Calculated properties

HSE06@PBE predicts that wurtzite cadmium(II) sulfide [#186] has a computed band gap E_g of 2.11 eV. Experiment gives it a band gap of 2.45 eV (wurtzite, direct).
r2SCAN gives a neutral Ge-on-Pb antisite (Ge_Pb) (next to 2 Ge and 2 Pb) in GePb2 [#119] (30 atoms per supercell) an electronic DOS in a window of about ±0.4 eV centered on the Fermi energy of 0.237 states/eV per atom.